Computed values

| formula | system | method | remark | energy of the reaction-path end point relative to the neutral site and H₂O at infinite separation [eV] |
|---|---|---|---|---|
| a regular Si-O bond near the interface of nitrided SiO2 on Si(001) | 0.9 Å into the amorphous SiO2 from interface 1, total charge 0, reaction: among the atoms of Si-O + H2O, a step that breaks O-H and forms Si-O and O-H | HSE06 | one path at one site in one model; not checked against measurements | 1.57 |